Calculated properties

Calculations on PdSi₂V₂ (No. 127) ((001)-plane biaxial strain: -0.75%) with PET-OMat-S (machine-learned potential) yield a strain energy of 1.088 meV per atom and a half-trace of the in-plane stress tensor (compression negative) of -1.712 GPa.
Calculations on Ru₂V₃ (No. 123) ((110)-plane biaxial strain: -1%) with r²SCAN (remark: doubtful) yield a strain energy of 3.566 meV per atom.
Calculations on Al₆Cu₂NiPt (No. 156) ((0001)-plane biaxial strain: -0.5%) with EAM (force field) yield a strain energy of 0.364 meV per atom and a half-trace of the in-plane stress tensor (compression negative) of -0.718 GPa.
Calculations on anti-CdCl2-type Cs₂O ((0001)-plane biaxial strain: -1.5%) with GGA-PBEsol yield a strain energy of 1.536 meV per atom and a half-trace of the in-plane stress tensor (compression negative) of -0.452 GPa.
With Tersoff (force field), we obtain for SC16 AsGa (No. 205) (-1.5% strain applied along the [111] axis) a strain energy of 1.119 meV per atom and a uniaxial tensile stress (negative in compression) of -1.106 GPa.
With MACE-MPA-0 (machine-learned potential), we obtain for TiMoMn4 (F-43m) (-1.6% biaxial strain in the (001) plane) a strain energy of 4.899 meV per atom and a half-trace of the in-plane stress tensor (compression negative) of -3.965 GPa.
Calculations on KLaO₆Sn₂ (No. 123) (+2.4% strain applied along the [100] axis) with r²SCAN yield a strain energy of 5.755 meV per atom and a uniaxial tensile stress (negative in compression) of 5.814 GPa.
With PET-OMat-S (machine-learned potential), we obtain for N₅Ta₂W₃ (No. 38) ((001)-plane biaxial strain: +1%) a strain energy of 4.761 meV per atom and a half-trace of the in-plane stress tensor (compression negative) of 6.931 GPa.